DFT results

formula	case	method	remark	Bader charge of Mo (ground state) [e]	Bader charge of Mo (with the core hole, counting its charge) [e]
bare Mo(110)	surface Mo atom (bonded to H and 10 Mo, and to N of the adsorbate; 0.1 Å above the adsorbate-free surface's top heavy atom) beside the adsorbed product of the step N2H4 → NHNH2* + H* (N2H4 dissociates at a bond to H), coverage 0.89 per nm²	r²SCAN on r²SCAN+rVV10 geometries	the product may have lower forms	0.37	-0.07